crystal, system, functional, remark, result
"hydroxylated hexagonal La2O3(0001), with 10.0 OH per nm²", "reaction OH* + MeSO3H → O3SMe* + H2O (surface group's replacement), 1.20 nm² cell", r²SCAN+rVV10, not checked against measurements, "reaction energy (from the separated reactants to the separated products, at the best site found) -1.76 eV"
dissociation step *Ir(CH2CHCH2)3 → *Ir(CH2CHCH2)2 + *CH2CHCH2 on the (211) facet of Ir, -, r²SCAN+rVV10//rev-vdW-DF2, this method puts whole depositions too far uphill, reaction energy (each species adsorbed separately) -1.48 eV
reaction MoH(Cp)* → MoH* + (Cp)* on Mo(321), -, r²SCAN+rVV10//rev-vdW-DF2, this method puts whole depositions too far uphill, reaction energy (each species adsorbed separately) -0.15 eV
reaction cyclo[C(CCH2)CCHCHCH]* → cyclo[CCCHCHCH]* + CH2C* on Ru/Si-terminated CsCl-type RuSi(110), -, r²SCAN+rVV10//rev-vdW-DF2, not checked against measurements, reaction energy (each species adsorbed separately) 1.02 eV
"stepped 4H-SiC(000-1) surface with bilayer steps, H-terminated except at the reaction site", "reaction PH2* → PH* + H* (decomposition of an adsorbed fragment; the group's H moves to a surface Si atom that is two bonds from its site) at two neighbouring atoms of a step's edge (Si-PH2 and bare Si), A = 2.62 nm² per surface cell", HSE06-D3(BJ)//r²SCAN+rVV10, not checked against measurements, reaction energy -0.32 eV
"otherwise clean Si(001)-2×1, strained by −1.5% in its plane", "reaction GeH3* → GeH2* + H* (decomposition of an adsorbed fragment; the group's H moves to a surface Si atom that is three or more bonds from its site, and its Ge atom bonds to a surface Si atom that is bonded to its site) at the two atoms of one dimer (Si-GeH3 and Si-H), 2.29 nm² cell", r²SCAN+rVV10, not checked against measurements; a bare dimer is flat rather than buckled in some state, "reaction energy (to the product, at the best site found) -0.87 eV"
organosilicate glass (SiCOH) with one methyl group to each Si (modelled as Si22C22O33H66), "reaction Si-CH3 + H2O → Si-OH + CH4 of one molecule with one Si-CH3 bond, at one 1.83 Å bond picked for a low product, with the attacked Si bonded to 3 O and 1 C, and the leaving C to 3 H and 1 Si at angles of 108°, 111° and 113° to the bond", PBE0-D3(BJ) on r²SCAN+rVV10 geometries, the same calculation in r2SCAN+rVV10 missed its lab check on reaction energies; the glass is a bond-switching model, "reaction energy (from the free gas and the empty glass, with the by-product removed to the gas, negative if favourable) -1.28 eV"
decomposition of adsorbed Mo(NH2)(CO)2 to adsorbed Mo(NH2)(CO) and CO over the Mo/N-terminated (001) surface of β-Mo2N, -, optB88-vdW//rev-vdW-DF2, this method puts whole depositions too far uphill; the surface itself rearranges, reaction energy (each species adsorbed separately) 0.43 eV
*WOCl → *WO + *Cl over W(110), -, RPBE//rev-vdW-DF2, this method puts whole depositions too far uphill, reaction energy (each species adsorbed separately) 0.67 eV
GaF3(01-12) at its fivefold site, "ligand transfer F* + SiHCl(CH3)2 → Cl* + SiHF(CH3)2, which hands Cl to a top Ga atom (originally bonded to 5 F), 2.01 nm² cell", HSE06-D3(BJ)//r²SCAN+rVV10, not checked against measurements; the ligand ends on another atom, reaction energy (from the separated reactants to the separated products) -0.61 eV; desorption energy of the gaseous product 0.63 eV
a-Al2O3 (7.2 OH/nm²), "reaction MoCl5 → MoCl4* + Cl* at a full inhibitor layer of 1,3-diisopropylimidazol-2-ylidene (bound by IiPr → IiPr*; 0.9 per nm²), A = 1.11 nm² per cell", optB88-vdW//r²SCAN+rVV10, "not checked against measurements; a product has no bond to the surface, and might desorb; a surface atom is drawn up, over an unknown barrier; one patch of a glass that a learned potential made; the slab has a lower form", reaction energy (from the separated reactants to the adsorbed products) -2.26 eV
*CH3CHC(O)CHC → *CH3CC(O)CHC + *H over Ru(0001), -, r²SCAN+rVV10//rev-vdW-DF2, not checked against measurements, reaction energy (each species adsorbed separately) 0.23 eV
reaction Ti(N(CH3)2)4* + H* → Ti(N(CH3)2)3* + HN(CH3)2* on Al-terminated Al3Ti(110), -, RPBE//rev-vdW-DF2, this method puts whole depositions too far uphill, reaction energy (each species adsorbed separately) -1.58 eV
surface reaction NH_ads + O_ads → OH_ads + N_ads on Cu(111), -, rev-vdW-DF2, not checked against measurements, reaction energy (each species adsorbed separately) 0.68 eV
H2O* + Cl* → HCl* + OH* on Si-terminated tetragonal MoSi2(112), -, r²SCAN+rVV10//rev-vdW-DF2, not checked against measurements, reaction energy (each species adsorbed separately) 0.40 eV
hydroxylated bixbyite Y2O3(111) (3.1 bridging OH nm⁻²), "reaction OH* + MeSO3H → O3SMe* + H2O (surface group's replacement), A = 1.94 nm² per surface cell", RPBE//r²SCAN+rVV10, not checked against measurements, "reaction energy (from the separated reactants to the separated products, at the best site found) -1.23 eV"
reaction Al(CH3CH(CH2)CH3)2(N(CH3)2)* → Al(CH3CH(CH2)CH3)(N(CH3)2)* + CH3CH(CH2)CH3* on Al-terminated γ-TiAl(110), -, r²SCAN+rVV10//rev-vdW-DF2, this method puts whole depositions too far uphill; the slab's lower magnetic state isn't used, reaction energy (each species adsorbed separately) -0.28 eV
fluorosilicate glass (SiOF) with 7% F (modelled as Si36F8O68), "reaction Si-F + H2O → Si-OH + HF of one molecule with one Si-F bond, at one 1.58 Å bond picked as typical, with the attacked Si bonded to F at 1.58, O at 1.60, O at 1.62 and O at 1.62 Å, and the leaving F to 1 Si", r²SCAN on r²SCAN+rVV10 geometries, the same calculation in r2SCAN+rVV10 missed its lab check on reaction energies; the glass is a bond-switching model, "reaction energy (from the free gas and the empty glass, with the by-product removed to the gas, negative if favourable) 0.38 eV"
surface reaction Ta(NH2)Br(a) → Ta(NH2)(a) + Br(a) on the N termination of ε-TaN(10-11), -, rev-vdW-DF2, this method puts whole depositions too far uphill, reaction energy (each species adsorbed separately) 0.14 eV
the reaction Al(C2H5)2(acac)* → Al(C2H5)(acac)* + C2H5* on Al/Rh-terminated RhAl(110), acac: acetylacetonate, optB88-vdW//rev-vdW-DF2, this method puts whole depositions too far uphill, reaction energy (each species adsorbed separately) -0.30 eV
the reaction TiCl2* → TiCl* + Cl* on Si-terminated C49-TiSi2(021) (axes a < c < b), -, RPBE//rev-vdW-DF2, this method puts whole depositions too far uphill, reaction energy (each species adsorbed separately) -0.35 eV
Si(CH3)2(CHCH2)* → Si(CH3)2* + CH2CH* on Al-terminated θ-CuAl2(001), -, r²SCAN+rVV10//rev-vdW-DF2, not checked against measurements, reaction energy (each species adsorbed separately) -0.32 eV
dissociation step *CH3C(O)2CHC(CH3)O → *CH3C(CH)O + *CH3C(O)O on the (0001) facet of Co, -, RPBE//rev-vdW-DF2, not checked against measurements, reaction energy (each species adsorbed separately) -1.14 eV
otherwise H-saturated Ge(001)(2×1), "reaction GeH3* + H* → GeH2* + H2(g) (elimination from an adsorbed fragment; the group's H leaves with the other site's H) at the two atoms of one dimer (Ge-GeH3 and Ge-H), A = 2.56 nm² per surface cell", r²SCAN+rVV10, not checked against measurements; the path's product lies well above the lowest, "reaction energy (to the separated products) 1.72 eV; reaction energy (to the adsorbed products, before desorption) 1.69 eV; desorption energy of the gaseous product 0.03 eV"